r2SCAN meta-GGA predicts that F₇Hg₂K (space group No. 65) has a K 3p orbital occupancy per atom of 6.0, a potassium 3p band centre (filled states only, Fermi level at zero) of -10.71 eV, a Hg 5d orbital occupancy per atom of 9.6, a mercury 5d band centre (filled states only, Fermi level at zero) of -4.82 eV, a F 2p orbital occupancy per atom of 5.6 and a fluorine 2p band centre (filled states only, Fermi level at zero) of -2.47 eV.
r2SCAN meta-GGA predicts that As₄Fe₄HfTi₂ (space group No. 6) has a Hf 5d orbital occupancy per atom of 3.3, a hafnium 5d band centre (filled states only, Fermi level at zero) of -3.13 eV, a Ti 3d orbital occupancy per atom of 3.0, a titanium 3d band centre (filled states only, Fermi level at zero) of -2.29 eV, a Fe 3d orbital occupancy per atom of 6.8 and an iron 3d band centre (filled states only, Fermi level at zero) of -2.84 eV.